Simulation summary

[r²SCAN+rVV10] clean Ge(001)-(2×1) surface, εxx = εyy = −3.0%, reaction SiH4(g) → SiH3* + H* (dissociative adsorption) at the two atoms of one dimer (bare Ge and bare Ge), surface cell area 2.41 nm² (remark: this method missed its lab check on barriers): forward reaction barrier from the adsorbed state = 0.60 eV, ETS − E(separated reactants) = 0.27 eV, activation energy of the reverse reaction = 1.79 eV, energetic span δE, max(Ej − Ei) with state j after state i = 0.60 eV
[rev-vdW-DF2] CO adsorbed on Hf/N-terminated HfN(100), 1.03 nm² surface supercell (remark: the surface itself rearranges; at best metastable in rev-vdW-DF2; a forced packing, past saturation; the program warned about an electronic state): work function at a coverage of 15.6 per nm² = 5.36 eV, Bader net charge per adsorbed species (mean) at 15.6/nm² = -0.42 e
[scalar-relativistic ωB97M-V] single gas-phase pair of neutral Na and Ir atoms, lowest electronic state found, relative to the separated-atom limit (remark: not checked against measurements; lacks spin-orbit coupling, which matters here): V(r = 0.9 Å) = 154.2 eV, V(r = 1 Å) = 97.16 eV, V(r = 1.1 Å) = 60.88 eV, V(r = 1.2 Å) = 38.12 eV, V(r = 1.3 Å) = 24.00 eV, V(r = 1.4 Å) = 15.33 eV
[HSE06 on r²SCAN+rVV10 geometries] gadolinium- and scandium-doped Pca2_1 Hf0.5Zr0.5O2 with the two dopants on 3.12% and 3.12% of the cation sites respectively and 1.56% of the O sites vacant for charge compensation, stress-free, single Hf15Zr15GdScO63 special quasirandom structure, collective polarization reversal through the Pbcm intermediate with oxygen crossing the cation planes (remark: 4f levels left out): calculated E_gap (at the transition state) = 4.7 eV
[r²SCAN-D4//ωB97X-D3(BJ)] gas-phase EI fragmentation CBr3 + e⁻ → [CBr2]⁺ + Br + 2e⁻ (remark: not checked against measurements): Eth (thermochemical, 0 K) = 11.05 eV
[ωB97M-V//PBE0-D3(BJ)] the gas-phase reaction Al(CH3)2I → Al(CH2)I + CH4 (remark: not checked against measurements): reaction enthalpy at 298 K = 288.9 kJ/mol
[rev-vdW-DF2//r²SCAN+rVV10] (110) face of rutile TiO2 without adsorbates, etch step *TiBr + HBr(g) → *TiBr-Br + H (on 1 O) (HBr splitting its H-Br bond; once the site has reacted with 1 HBr), surface unit cell of 1.15 nm² (remark: not checked against measurements; sensitive to the slab's thickness): pre-reaction adsorption energy, negative for a bound state = -0.28 eV
[scalar-relativistic LDA] single gas-phase pair of neutral In and I atoms, lowest electronic state found, relative to the separated-atom limit (remark: not checked against measurements): V(r = 0.35 Å) = 9460.1 eV, V(r = 0.4 Å) = 6603.6 eV, V(r = 0.45 Å) = 4790.6 eV, V(r = 0.5 Å) = 3549.8 eV, V(r = 0.6 Å) = 2006.8 eV, V(r = 0.7 Å) = 1173.0 eV
[ωB97M-V/SMD//B3LYP-D4] Si–Cl bond cleavage in SiCl3-Cl by OH⁻ in aqueous solution, extra explicit waters: 3, etchant: 1 M, mechanism: associative (remark: this method missed its lab check): gas-phase ΔEel part of the activation Gibbs energy at 25 °C = -41.8 kJ/mol, implicit solvation term in ΔG‡ (25 °C) = 34.9 kJ/mol, ZPE part of the Gibbs barrier (25 °C) = 5.8 kJ/mol, ΔH‡_thermal (25 °C, excl. ZPE) = 0.8 kJ/mol, entropic barrier −TΔS‡ at 25 °C = 51.4 kJ/mol
[ωB97M-V//ωB97X-D3(BJ)] gas-phase reaction e + Pt(PF3)3 → PF3⁺ + Pt(PF3)2 + 2e (remark: not checked against measurements): Eth (thermochemical, 0 K) = 12.76 eV
[r²SCAN] amorphous oxide with a metal composition of In:Ga:Zn = 1:1:2, In atom (bonded to 6 O at 2.05 to 2.33 Å), quenched, defect-free, sample ID 4 (remark: such values missed their lab check, which had only other elements; a learned potential made the glass): C_Q(¹¹⁵In) = -279 MHz, asymmetry parameter of the nuclear quadrupole interaction = 0.48
[r²SCAN+rVV10] amorphous SiO2 film surface with an areal OH density of 4.1/nm², MoCl5 adsorbed on a full inhibitor layer of benzotriazole (bound by benzotriazole + OH* → C6H4N3* + H2O; 2.1 per nm²), 1.45 nm² surface unit cell (remark: one patch of a glass that a learned potential made; the slab has a lower form): shortest Mo–O distance between the molecule and the surface (Mo in the molecule, O in the surface) = 2.23 angstrom, vertical distance of the precursor's Mo above the undisturbed layer's highest heavy atom = -1.3 angstrom, Bader charge of the adsorbate = -0.12 e
[LAK on r²SCAN geometries] amorphous InGaZnO4 of low density (5.24 g/cm³), O atom (neighbours Ga at 1.94 Å (which has 3 O), Zn at 1.95 Å (4 O), In at 2.04 Å (5 O); 2.61 Å from the defect) at an O vacancy holding one H (charge -1; as H on metal; the missing O was bonded to 2 Ga and 1 Zn; nearest metals Ga at 1.4 Å, Ga at 1.4 Å, Zn at 1.9 Å, Ga at 3.8 Å and In at 3.8 Å) (remark: such values missed their lab check; a learned potential made the glass; metals trap two of the electrons, and in HSE06 such forms are almost never as stable as charge +1): ¹⁷O quadrupole coupling constant (C_Q) = 4.88 MHz, asymmetry parameter of the nuclear quadrupole interaction = 0.56
[ωB97M-V//ωB97X-D3(BJ)] gas-phase oxygen transfer Rh(acac) + N2O → RhO(acac) + N2, acac: acetylacetonate: κ_Eckart (highest TS, 100 °C) = 1, κ_Eckart (highest TS, 200 °C) = 1, κ_Eckart (highest TS, 300 °C) = 1, κ_Eckart (highest TS, 400 °C) = 1
[PBE0-D3(BJ)//ωB97X-D3(BJ)] gas-phase electron-impact dissociative ionization CF3CH2CF3 + e⁻ → F⁺ + CF3CH2CF2 + 2e⁻, parent molecule: 1,1,1,3,3,3-hexafluoropropane: Eth (thermochemical, 0 K) = 22.62 eV
[HSE] c-elemental silicon, Mn at a substitutional site, M_tot = 4 μ_B at q = -1, M_tot = 5 μ_B at q = -2 (remark: such barriers missed their lab check, and real ones can be far lower): classical electron trapping barrier from configuration-coordinate potential energy curves, defect charge -1 before capture = 0.01 eV, Marcus-theory energy barrier to electron capture, initial charge -1 = 0.01 eV, Marcus barrier for valence-band hole capture by the -2 charge state = 1.97 eV
[ωB97X-D3(BJ)] gaseous Si(CF3), name: (trifluoromethyl)silicon: ZPE correction = 0.363 eV, smallest harmonic wavenumber = 138 1/cm, largest harmonic wavenumber = 1203 1/cm
[r²SCAN] amorphous oxide with a metal composition of In:Ga:Zn = 3:1:2, Zn atom (bonded to 4 O at 1.86 to 2.05 Å), quenched, defect-free, sample ID 5 (remark: such values missed their lab check; a learned potential made the glass): C_Q (e²qQ/h) of ⁶⁷Zn = -26.1 MHz, asymmetry parameter of the nuclear quadrupole interaction = 0.48
[r²SCAN] theta-aluminum(III) oxide, N dopant on an O site, ground-state structure at each charge state q (remark: not checked against measurements): relaxation volume at charge +1, Fermi level at the top of the valence band = 3.9 Å^3, defect relaxation volume in charge state +1 at EF = E_CBM = 11.1 Å^3, strain derivative of the defect formation energy, dE_f/dε, for biaxial tension in the (001) plane, q = +1, EF at the VBM = -227 meV/%, strain derivative of the defect formation energy under uniaxial tension along [100], charge state +1, Fermi level at the VBM = -129 meV/%
[HSE] 3C-SiC (F-43m), vacancy of C next to a vacancy of Si, in its lowest form at each charge (remark: not checked against measurements): acceptor level (-/0) above Ev = 2.11 eV, pressure derivative of the (0/-1) level position above the valence-band maximum = 2 meV/GPa, ∂(E_CBM − ε(0/-1))/∂P = -4 meV/GPa
[harmonic transition-state theory on rev-vdW-DF2] loss of the cyclic C(CH2CH2)CHCHCHCH ligand from adsorbed Ru(cyclo-C(CH2CH2)CHCHCHCH) to the Ru(10-11) surface, leaving Ru* (remark: this method missed its lab check on barriers; DFT didn't follow the whole path): decadic logarithm of the forward rate coefficient in s⁻¹ at 200 °C = -1.8, decadic logarithm of the forward rate coefficient in s⁻¹ at 300 °C = 0.6, decadic logarithm of the forward rate coefficient in s⁻¹ at 400 °C = 2.3, log10 of the reverse rate constant in s⁻¹ at 300 °C, per site at unit coverages = -1.4
[transition-state theory on r²SCAN-D4//PBE0-D3(BJ)] gas-phase reaction GaH2(OEt) → GaH2(OH) + C2H4 (remark: not checked against measurements): log10 k∞ (s⁻¹) at 200 °C = -13.9, log10 k∞ (s⁻¹) at 300 °C = -9.1, log10 k∞ (s⁻¹) at 400 °C = -5.7
[B2GP-PLYP-D3(BJ)//ωB97X-D3(BJ)] electron-induced dipolar dissociation of gaseous ZrClBr3 into Br⁻ and ZrClBr2⁺ (remark: not checked against measurements): Eth (thermochemical, 0 K) = 8.75 eV
[r²SCAN-D4//ωB97X-D3(BJ)] gas-phase dissociative ionization e⁻ + SiBr(OMe) → SiBr⁺ + OCH3 + 2 e⁻ (remark: not checked against measurements): Eth (thermochemical, 0 K) = 11.92 eV
[HSE06 on r²SCAN+rVV10 geometries] tetragonal (P42/nmc) ZrO2 with Ge on 6.25% of the cation sites and uncompensated vacancies on 1.56% of the O sites, stress-free, one quasi-random Zr30Ge2O63 cell (remark: not checked against measurements): calculated E_gap (counting any defect levels) = 4.0 eV
[harmonic transition-state theory on rev-vdW-DF2] the reaction Ti(CH3CH(CH2)CH3)I3* → Ti(CH3C(CH2)CH3)I3* + H* on Al-terminated Al3Ti(110) (remark: this method missed its lab check on barriers; further bonds break past the saddle): decadic logarithm of the forward rate coefficient in s⁻¹ at 200 °C = 3.0, decadic logarithm of the forward rate coefficient in s⁻¹ at 300 °C = 4.8, decadic logarithm of the forward rate coefficient in s⁻¹ at 400 °C = 6.1, log10 of the reverse rate constant in s⁻¹ at 300 °C, per site at unit coverages = 7.9
[ωB97M-V/SMD//B3LYP-D4] aqueous cleavage of the Ti-N bond of Ti(NH2)3-NHTi(NH2)3 (a cluster model of a nitrogen-rich nitride of Ti) by water, hydrolysis in pure H₂O, 3 explicit waters in addition to the reactants (remark: this method missed its lab check; the change with temperature is unreliable; the metal has fewer neighbors than in many solids, so may react far more easily than its film; the metal may hold too few waters; ωB97M-V's barriers on metals are below measured ones; forms with a further bridge, which can be much lower, were left out): ΔG‡ at 80 °C (maximum rise in G from the reactants or any prior minimum) = 33.3 kJ/mol, decadic logarithm of the Eyring–Polanyi rate per bond in s⁻¹ at 80 °C in neat water = 7.9, ΔG‡ at 160 °C (maximum rise in G from the reactants or any prior minimum) = 34.0 kJ/mol, decadic logarithm of the Eyring–Polanyi rate per bond in s⁻¹ at 160 °C in neat water = 8.9
[r²SCAN+rVV10] adsorbed SiH4 on β-Si3N4(10-10) with surface densities of 4.5 nm⁻² NH2 and 4.5 nm⁻² NH, adsorbed without dissociation, 0.76/nm²: Bader charge on the adsorbate (net, positive for electron loss) = 0.00 e, adsorption-induced vacuum level shift = 0.08 eV
[LAK on r²SCAN geometries] amorphous oxide with a metal composition of In:Ga:Zn = 1:3:2, Zn atom (neighbours O at 1.97, 2.04, 2.08 and 2.16 Å; nearest metal Ga at 3.15 Å; 3.43 Å from the defect) at interstitial H (charge +1; as a hydroxyl; nearest metals Ga at 2.4 Å, In at 2.7 Å, In at 2.7 Å, Ga at 3.0 Å and Zn at 3.3 Å) (remark: such values missed their lab check; a learned potential made the glass): C_Q (e²qQ/h) of ⁶⁷Zn = 35.1 MHz, asymmetry parameter of the nuclear quadrupole interaction = 0.40
[r²SCAN + Boltzmann transport with a constant mean free path] hexagonal NiPdSi (P-62m), geometry optimized at the r²SCAN level (remark: not checked against measurements): three-axis-averaged transverse orbital Δρ/ρ(0) at Bℓ = 100 T nm (ℓ the mean free path) = 1.3 %, three-axis-averaged transverse orbital Δρ/ρ(0) at Bℓ = 1000 T nm (ℓ the mean free path) = 47 %, orbital magnetoresistance with field parallel to current (average of three axes, B times mean free path = 100 T nm) = 0.42 %, orbital magnetoresistance with field parallel to current (average of three axes, B times mean free path = 1000 T nm) = 11 %
[r²SCAN+rVV10] pyridine adsorbed on TiN(111), with a full layer of O in the places of the next N, coverage 1.08 per nm², intact (remark: an idealized termination; a bond of the surface opens): Bader charge on the adsorbate (net, positive for electron loss) = 0.10 e, ΔΦ = -2.84 eV
[PBEsol on r²SCAN+rVV10 geometries] a free-standing (100) film of 6 cation layers cut from rutile (P42/mnm) SnO2, 2×1 cell, with 1 × (O replaced by 2 F) on each face per 30 Å² cell (remark: not checked against measurements): γ_surf (mean of both faces, relative to the crystal and free HF and H2O at 0 K) = 0.6 J/m², energy relative to the bulk rutile (P42/mnm) phase and free HF and H2O at 0 K = 198.2 meV per cation, substitution energy per O replaced with 2 F, relative to the clean slab, with HF as reactant and H2O as by-product (negative if exothermic) = -1.215 eV, magnitude of the vacuum-level step across the film = 0.00 eV